First-principles data

Crystal & Symmetry & System & Method & Remark & Result \\
\hline
trigonal SnTiS$_2$Se$_2$ & P3m1 & under 8 GPa & rVV10 & - & lowest Γ-point phonon frequency excluding acoustic modes (imaginary reported as negative) 28.01 cm-1 \\
tetragonal Ba$_2$Ag & I4/mmm & - & DFT-PBEsol & - & V/N 40.2 Å3/atom \\
rhombohedral BaB$_2$GeO$_6$ & R-3 & ε = +1.5% along [0001], all other strain components zero & r2SCAN+D3(BJ) & - & lowest Γ-point phonon frequency excluding acoustic modes (imaginary reported as negative) 103.1 cm-1; ε$_∞$ (isotropic average) 3.091; directionally averaged long-wavelength refractive index 1.758; optical birefringence (extraordinary minus ordinary) -0.088 \\
α-titanium & P6$_3$/mmc & applied [0001]–[11-20] shear of +1.8% & BEEF-vdW & - & density of states within about 0.2 eV of the Fermi energy 1.168 states/eV per atom; Fermi velocity averaged over the Fermi surface 2.596 10⁵ m/s; strain energy 0.859 meV per atom; shear stress σ$_s$ 0.824 GPa \\
monoclinic SnC$_3$Si$_6$ & Cm & - & DFT (r2SCAN) & - & formation energy from the elements 0.32 eV atom⁻¹ \\
tetragonal La$_2$Ru$_2$GeSi & P4mm & under 2 GPa & hybrid DFT (HSE06) & - & lowest Γ-point phonon frequency excluding acoustic modes (imaginary reported as negative) 102.0 cm-1 \\
NaLiTa2S4 & P-3m1 & - & hybrid DFT (HSE06) & doubtful: it includes the strain energy of another functional's geometry & formation energy from the elements -1.37 eV atom⁻¹ \\
tetragonal Ba$_3$Mg$_2$Zn & P4/mmm & - & DFT-PBEsol & - & bulk elastic modulus 19 GPa \\
Cd5PbS4Se2 & P3m1 & - & DFT-PBEsol & - & hole conductivity effective mass (directional harmonic mean) 0.359 m_0 \\
monoclinic HfSe$_2$I$_2$ & C2/m & - & HSE06+D3 & - & calculated lowest direct bandgap 2.179 eV \\
rhombohedral CsK$_2$Cu$_3$As$_2$ & R-3m & - & DFT (r2SCAN) & - & hole conductivity effective mass (directional harmonic mean) 0.742 m_0; highest zone-center phonon frequency of the computed cell 289.0 cm-1; ΔE$_{mix}$ vs. R-3m K$_3$Cu$_3$As$_2$ and R-3m Cs$_3$Cu$_3$As$_2$ -19.04 meV per atom \\
orthorhombic lanthanum yttrium oxide & Pnma & (001) biaxial strain, ε = -2.4% & DFT-PBEsol & without LO-TO splitting & highest Γ-point phonon frequency 625 cm-1 \\